Formula, Symmetry, System, Functional, Remark, Formation energy E_f [eV]
InGaPSb, R3m, "neutral H at an interstitial site, supercell size: 28 atoms, reference: pure elements", DFT-PBE, -, 0.59
Bi₂Sb₂Se₃Te₃, -, "neutral Se-site vacancy (next to 3 Bi and 3 Sb) in a sheet, supercell size: 20 atoms, reference: pure elements", DFT-PBE, -, 1.81
Cs₂Te₃, Cc, "neutral Te-site vacancy (5-fold site), 30-atom cell, Cs-rich growth conditions", DFT-r2SCAN, doubtful: it includes the strain energy of another functional's geometry, 0.09
HfPtSi, Pnma, "neutral interstitial Hf, supercell size: 24 atoms, reference: pure elements", PET-OMat-S (machine-learned potential), -, 7.87
ZrTi₂N₃, P3̄m1, "neutral Ti antisite on the Zr site, supercell size: 24 atoms, reference: pure elements", DFT-PBE, -, -0.01
MoVS₂Se₂, P3m1, "neutral S antisite on the Se site (next to 3 Mo), supercell size: 24 atoms, reference: pure elements", DFT (LDA), doubtful: it includes the strain energy of another functional's geometry, -0.71
LiSbSn₂O₆, R3, "neutral Li antisite on the Sn site (site 1 of 2), supercell size: 30 atoms, reference: pure elements", DFT (LDA), doubtful: it includes the strain energy of another functional's geometry, 0.46
Si₄GeC₃, P4̄3m, "neutral interstitial Ge, supercell size: 32 atoms, reference: pure elements", DFT-PBEsol, -, 2.86
Ge₇Si₅, Cm, "neutral Ge-site vacancy (site 7 of 7), 36-atom cell, Ge-rich growth conditions", PET-OMat-S (machine-learned potential), -, 3.25
Hf₂ZrGeO₈, P2/m, "neutral Zr antisite on the Hf site, supercell size: 24 atoms, reference: pure elements", MACE-MPA-0 (machine-learned potential), -, 0.67
Cu₃In₂AlO₆, C2/m, "neutral Al antisite on the Cu site (4-fold site), supercell size: 36 atoms, reference: pure elements", r²SCAN+D3(BJ), -, -0.59
GeSi₂C₃, P3m1, "neutral C-site vacancy (next to 1 Ge and 3 Si), supercell size: 24 atoms, reference: pure elements", r²SCAN+D3(BJ), doubtful: it includes the strain energy of another functional's geometry, 4.19
ordered W₀.₅Mo₀.₅S₂, P6̄m2, "neutral Mo-site vacancy, supercell size: 24 atoms, reference: pure elements", PET-OMat-S (machine-learned potential), doubtful: it includes the strain energy of another functional's geometry, 6.39
NbWS₃Se, P3m1, "neutral S-site vacancy (site 3 of 3), supercell size: 24 atoms, reference: pure elements", PET-OMAD-S (machine-learned potential), doubtful: it includes the strain energy of another functional's geometry, 3.76
GaAl2BN4, Fmm2, "neutral B-on-Ga antisite, 32-atom cell, from the pure elements", DFT-PBE, -, -0.54
ScInGa₂O₆, R3, "neutral Ga-site vacancy (site 2 of 2), supercell size: 40 atoms, reference: pure elements", DFT-r2SCAN, -, 9.50
Na₂LiN₃O₆, Cm, "neutral Na-site vacancy, supercell size: 24 atoms, reference: pure elements", DFT-PBEsol, -, 3.70
Ga₄AlPAs₄, Cm, "neutral P antisite on the As site (site 1 of 4), supercell size: 30 atoms, reference: pure elements", DFT-PBEsol, -, -0.25
ordered W₀.₅Mo₀.₅Al₅, P312, "neutral Al-site vacancy (site 2 of 5), supercell size: 36 atoms, reference: pure elements", PET-OMAD-S (machine-learned potential), -, 1.56
CuAu-ordered In₀.₅Ga₀.₅P, P4̄m2, "neutral P-site vacancy, supercell size: 32 atoms, reference: pure elements", DFT-PBEsol, doubtful: it includes the strain energy of another functional's geometry, 2.89
Fe₄Co₃Pd, Im3̄m, "neutral Co antisite on the Pd site, supercell size: 32 atoms, reference: pure elements", DFT (LDA), -, -0.98
LiB₂C₄, Amm2, "neutral C-site vacancy (site 1 of 3), supercell size: 28 atoms, reference: pure elements", WC, doubtful: it includes the strain energy of another functional's geometry, 2.95
ordered GaTe₀.₂₅Se₀.₇₅, P3m1, "neutral Se-site vacancy (site 3 of 3), supercell size: 32 atoms, reference: pure elements", PBE+D3, doubtful: it includes the strain energy of another functional's geometry, 3.03
nickel monoxide, R3̄m, "neutral Ni-site vacancy, 28-atom cell, Ni-rich growth conditions", DFT-r2SCAN, doubtful: it includes the strain energy of another functional's geometry, 2.18